{"formula": "Br1 O4 Y3", "sg": "Cmcm", "case": "missing Br atom", "xc": "r2SCAN with HSE06 band edges", "unpaired-electron count n_unp at a net charge of +1": 0.00, "unpaired-electron count n_unp at a net charge of 0": 1, "unpaired-electron count n_unp at a net charge of -1": 0.00}